At the DFT-HSE06 level, Ge on Si's site in 3C-SiC (F-43m) (neutral) shows a nearest-neighbor Ge–C distance (4 C atoms) of 1.95 angstrom and a Ge–C stretching force constant for the 4 nearest C neighbors of 11.2 eV/Å².

According to transition-state theory on r2SCAN+rVV10, the reaction H* + H* → H2(g) (recombinative desorption) at the two atoms of the upper terrace's last dimer (Si-H and Ge-H) on (001)-oriented silicon with an otherwise bare 2×1 surface and rebonded SB step edges (4.73 nm² cell) (remark: this method missed its lab check on barriers; the steps were kept buckled, though a level form with spins is lower in some methods) has a log10 of the rate constant in s⁻¹ at 400 °C of -2.1, a log10 of the rate constant in s⁻¹ at 600 °C of 1.5, a log10 of the rate constant in s⁻¹ at 800 °C of 3.8 and a log10 of the rate constant in s⁻¹ at 1000 °C of 5.3.

At the r2SCAN on r2SCAN+rVV10 geometries level, a C atom (bonded to 2 C and O) of intact adsorbed hexafluoroacetylacetone (enol) on TiN(111) with a complete O monolayer at the would-be N positions and 1/3 ML of H bound to O (coverage 1.08 per nm²) (remark: an idealized termination; a bond of the surface opens) shows a net Bader charge of the carbon atom in the ground state of 0.54 e, a QTAIM charge of C in the presence of the core hole, including the hole's charge of -0.57 e and an extra electrons in the adsorbate's Bader volumes with the core hole relative to the ground state (overestimate of charge transfer) of 0.69.

At the harmonic transition-state theory on rev-vdW-DF2 level, the surface reaction TaCl5* + H* → TaCl4* + HCl* on the Al-terminated Al3Ta(110) surface (remark: this method missed its lab check on barriers; the program warned about an electronic state; only an estimate, as no saddle converged) shows a log10 of the reverse rate constant in s⁻¹ at 300 °C, per site at unit coverages of 6.5.

According to PBEsol ΔSCF on r2SCAN+rVV10 geometries, an F atom (in F3S; bonded to S; F-S 1.61 Å) of reacted SF6 (split into F3S (on Si) and 3 × F (on Si)) on Si(100)-p(2×2) (clean, buckled dimers) (coverage 0.85 per nm²) (remark: not checked against measurements; other products may be lower; less sure, as electrons probably drifted into a level that the hole pulls down) has a F 1s XPS chemical shift referenced to the F atom bonded to S in the free SF6 molecule of -3.65 eV.

According to r2SCAN+rVV10, 12.5 cat.% Al + 6.25 cat.% Ce co-doped tetragonal Hf0.5Zr0.5O2 (P42/nmc) with compensating O vacancies on 3.12% of O sites (stress-free, one quasi-random Hf13Zr13Al4Ce2O62 cell) (remark: the tetragonal cell is distorted, and is tetragonal only on average) has an average Bader charge of Al of 2.58 e, an average Bader charge of Hf of 2.73 e, an average Bader charge of Zr of 2.68 e, an average Bader charge of Ce of 2.42 e and an average Bader charge of O of -1.38 e.

At the transition-state theory on r2SCAN+rVV10 level, the reaction [CH3S]* + Mo(CO)6 → [CH3S]Mo(CO)5* + CO at a full inhibitor layer of methanethiol (bound by MeSH → CH3S* + ½ H2; 7.8 per nm²), less one molecule per cell, on bare molybdenum(110) (1.54 nm² cell, gas at 10 Pa) (remark: not checked against measurements; an upper limit; from a constrained structure, not a true saddle; the top may be a constrained point on the way into the layer; with estimated vibrations) shows an Arrhenius activation energy at 250 °C, relative to the adsorbed state of 0.91 eV, a log10 of the frequency factor for reaction of the adsorbed molecule in s⁻¹ at 250 °C of 9.0, a decadic logarithm of the rate coefficient in s⁻¹ for reaction out of the adsorbed state at 250 °C of 0.2, a log10 of the rate constant of the reverse reaction in s⁻¹ at 250 °C of 6.6 and a log10 of the reactive uptake coefficient at 250 °C of -12.6.

According to rev-vdW-DF2, the band of the umbrella of GeH3 bonded to Si (one mode per cell) at the reacting site after the step GeH4(g) → GeH3* + H* (at the two atoms of one dimer (bare Si and bare Si)) on clean Si0.25Ge0.75(001)-2×1 (2.5 nm² cell) (remark: the product may have lower forms) has a ν̃_harm of 747 1/cm.

According to r2SCAN+rVV10, P21/c-ZrO2 (clamped to the polar phase's (111) plane at +1% biaxial strain, in its own lowest orientation) (remark: not checked against measurements) has a smallest pseudocubic lattice constant of 4.953 angstrom, an intermediate pseudocubic lattice parameter of 5.102 angstrom and a long-axis lattice parameter of the pseudocubic cell of 5.319 angstrom.

According to r2SCAN on r2SCAN+rVV10 geometries, a Cl atom (bonded to Al) of intact adsorbed AlMeCl2 on clean (111) surface of rhodium (coverage 1.01 per nm²) has a net Bader charge of the chlorine atom in the ground state of -0.80 e, a QTAIM charge of Cl in the presence of the core hole, including the hole's charge of -0.04 e and an extra electrons in the adsorbate's Bader volumes with the core hole relative to the ground state (overestimate of charge transfer) of 0.52.

According to DFT-r2SCAN, Se_O in alpha-quartz SiO2 (net spin 1 μB at charge -1 and 0 μB at charge -2, in a metastable form at charge -1) (remark: one charge is never the lowest (negative U)) has a configuration coordinate displacement ΔQ for the -1/-2 transition of 4.08 amu^½ Å and a maximum displacement of any atom between the q = -1 and q = -2 geometries of 0.38 angstrom.

At the rev-vdW-DF2//r2SCAN+rVV10 level, the etch step *AlF + *N + HF(g) + H2O(g) → *AlF-F + *N-H + H2O(g) (HF splitting its H-F bond over AlF and N, with H2O as the proton's relay) on AlN(0001), with three F for every four top Al atoms (at a site with one N that starts bonded to Al at 1.91, Al at 1.93, Al at 1.94 and Al at 1.95 Å, 1.00 nm² cell) (remark: not checked against measurements; a better way to the gas may need less; other bonds change too; the polar slab has an unscreened field; the product isn't quite the equation's) shows an energy required to desorb the volatile reaction product of 2.46 eV.

According to r2SCAN-D4/SMD//B3LYP-D4, the aqueous cleavage of the In-O bond of In(OH)2(H2O)-OZn(OH)(H2O)2 (a cluster model of an oxide of In, Ga, Zn or Sn, such as IGZO or ITO) by HF (3 further explicit waters, etchant at 1 mol/L, a path on which the metal first binds the new group) (remark: this method missed its lab check; the change with temperature is unreliable; the metal has fewer neighbors than in many solids, so may react far more easily than its film; the metal may hold too few waters; ωB97M-V's barriers on metals are below measured ones; forms with a further bridge, which can be much lower, were left out) has a log10 of the Eyring rate constant per bond (s⁻¹) at 80 °C and 1 M etchant of 6.1.

According to optB88-vdW//rev-vdW-DF2, the reaction H2* + I* → HI* + H* on Al-terminated θ-CuAl2(001) (remark: the same calculation in rev-vdW-DF2 missed its lab check; only an estimate, as no saddle converged) has an activation energy E_a (reference: reactants adsorbed separately) of 1.32 eV.

According to ωB97X-D3(BJ), gaseous Co(acac)3⁻ (quartet, anion of: tris(acetylacetonato)cobalt) has a zero-point energy E_ZP of 9.176 eV.

According to HSE06 on r2SCAN geometries, an O atom (bonded to 1 In and 2 Ga at 1.90 to 2.21 Å) in amorphous oxide with a metal composition of In:Ga:Zn = 3:2:1 (defect-free, quenched sample 2) (remark: such values missed their lab check; a learned potential made the glass) has a ¹⁷O QCC (C_Q) of 6.40 MHz.

At the HSE06 on r2SCAN+rVV10 geometries level, a coherent rutile TiO2/SnO2 multilayer with periodic (100) stacking (3 and 3 cation planes in turn, stress-free) (remark: not checked against measurements) shows a total energy referenced to 0.5 rutile-phase TiO2 plus 0.5 rutile-phase SnO2 of 67.0 meV per formula unit.

At the r2SCAN+rVV10 level, tetragonal P42/nmc HfO2 with Fe substituting 18.8% of the cation sites and charge-compensating vacancies on 4.69% of the O sites (stress-free, one quasi-random Hf26Fe6O61 cell) (remark: the tetragonal cell is distorted, and is tetragonal only on average) shows an effective number of nearest neighbors of Fe of 4.8, a d_mean(Fe), bond length of 1.979 angstrom, an effective number of nearest neighbors of Hf of 6.7, a d_mean(Hf), bond length of 2.129 angstrom, an effective number of nearest neighbors of O of 3.3 and a d_mean(O), bond length of 2.102 angstrom.

According to PBEsol on r2SCAN geometries, an extra Al atom in organosilicate glass (SiCOH) with two methyl groups to three Si (Fermi level at mid-gap) (remark: not checked against measurements; the glass is a bond-switching model) has an energetically favoured charge state of 1 e.

At the LC-ωPBE-D3(BJ)/SMD//B3LYP-D4 level, the aqueous cleavage of the Ge-N bond of Ge(OH)3-NHGeH3 (a cluster model of germanium oxynitride) by OH⁻ (3 further explicit waters, etchant at 1 mol/L, associative path) (remark: this method missed its lab check; the change with temperature is unreliable) shows a log10 of the Eyring rate constant per bond (s⁻¹) at 80 °C and 1 M etchant of 5.4.

At the ωB97M-V/C-PCM//B3LYP-D4 level, the aqueous cleavage of the Sn-O bond of Sn(OH)3-OSn(OH)3 (a cluster model of SnO2) by water (no further explicit waters, etchant at 1 mol/L, hydrolysis) (remark: this method missed its lab check; the metal has fewer neighbors than in many solids, so may react far more easily than its film; the metal may hold too few waters; ωB97M-V's barriers on metals are below measured ones; forms with a further bridge, which can be much lower, were left out) shows a ΔG‡ at 25 °C (maximum rise in G from the reactants or any prior minimum) of 45.9 kJ/mol and a log10 of the pseudo-first-order Eyring rate constant per bond in s⁻¹ at 25 °C in pure water of 4.8.

According to B2GP-PLYP-D3(BJ)//ωB97X-D3(BJ), the gas-phase dissociation AlOI → AlI + O (remark: not checked against measurements) has a D_0 of 4.48 eV.

According to ωB97X-D3(BJ), gaseous SnMe3(CF3)⁻ (doublet, anion of: trimethyl(trifluoromethyl)tin) (remark: the ion is at best metastable) has a Sn partial atomic charge (Hirshfeld) of 0.22 e, a lowest net Hirshfeld charge of an individual CH₃ ligand of -0.28 e, a maximum Hirshfeld charge on a single methyl ligand of -0.24 e, a Hirshfeld charge of the trifluoromethyl group of -0.45 e, a Hirshfeld spin on Sn of 0.53 and a lowest integrated Hirshfeld spin density on a single CH3 ligand of 0.01.

According to rev-vdW-DF2, CH3C(O)NC adsorbed on the Ni(111) surface (remark: this method missed its lab check) has a ΔE_f [CH4(g)/NH3(g)/H2O(g)/H2(g) reference] of 3.42 eV.

At the HISS level, a stack of SiO2 on Si(001) under 1.5% biaxial compression (interface 1) (remark: one small model of the interface; the same calculation in HSE06 missed its lab check) shows a valence-band offset between Si and amorphous SiO2, positive when the Si VBM is higher of 4.04 eV and a ΔE_C = E_C(a-SiO2) − E_C(Si) of 3.27 eV.

At the DFT-r2SCAN level, an O atom (bonded to 2 In and 2 Zn; 3.41 Å from the defect) at interstitial H (charge +1; as a hydroxyl; nearest metals Zn at 2.5 Å, In at 2.8 Å, In at 2.8 Å, Ga at 3.0 Å and In at 3.1 Å) in a-InGaZnO4 model prepared by cooling at 270 K/ps (remark: such values missed their lab check; a learned potential made the glass) shows a ¹⁷O QCC (C_Q) of 2.78 MHz and an asymmetry parameter of the nuclear quadrupole interaction of 0.85.

At the r2SCAN on HSE06 geometries level, O_i in cubic In2O3 (charge +1, spin 1/2, about C1 symmetry, nucleus: In with 6 O at 2.13 to 2.25 Å, 4.85 Å from the atom with the most spin) shows a NQCC of ¹¹⁵In of -72.4 MHz and a Voronoi spin population of the atom of 0.000 electrons.

At the harmonic transition-state theory on optB88-vdW//rev-vdW-DF2 level, the TiSi(210) surface reaction SiHBr3* → SiHBr2* + Br* (Si-terminated slab, cell edges b < c < a) (remark: the same calculation in rev-vdW-DF2 missed its lab check on barriers; it probably has a faster way to split) shows a log₁₀ of the forward rate constant k_f (s⁻¹) at 200 °C of 11.3, a log₁₀ of the forward rate constant k_f (s⁻¹) at 300 °C of 11.5, a log₁₀ of the forward rate constant k_f (s⁻¹) at 400 °C of 11.6, a log10 of the reverse rate constant in s⁻¹ at 300 °C, per site at unit coverages of 4.2 and a reactive sticking coefficient at 300 °C (log10) of 0.0.

At the rev-vdW-DF2 level, Al(acac)(CH3)2 adsorbed on Co(0001) (acac: acetylacetonate) shows a closest C(ads)–Co(surf) contact of 2.00 angstrom, a closest O(ads)–Co(surf) contact of 2.06 angstrom, an aluminum–carbon bond length in the adsorbate of 1.97 angstrom, a largest C-C bond length inside the adsorbate of 1.51 angstrom, a longest Al–O bond in the adsorbed species of 1.86 angstrom and a longest C–O bond in the adsorbed species of 1.41 angstrom.

According to r2SCAN-D4//ωB97X-D3(BJ), the gas-phase dissociative electron attachment e⁻ + MeNHNH2 → NH2NHCH2 + H⁻ (parent molecule: methylhydrazine) (remark: not checked against measurements) has a thermodynamic energy threshold E_thr at 0 K of 3.03 eV.

According to LAK + defect scattering theory, O_i in Si3 Ti5 (P6_3/mcm) (remark: not checked against measurements; only the initial slope, as a whole at.% may add far less; may not be converged with the cell's size) has an orientationally averaged specific residual resistivity (dilute limit) of 12.9 μΩ cm per at.%.

According to ωB97X-D3(BJ), gaseous Al(CF3)Cl⁺ (singlet, rearranged, cation of: chloro(trifluoromethyl)aluminium) has a zero-point energy E_ZP of 0.414 eV, a lowest harmonic vibrational frequency of 23 1/cm and a highest harmonic frequency of 1461 1/cm.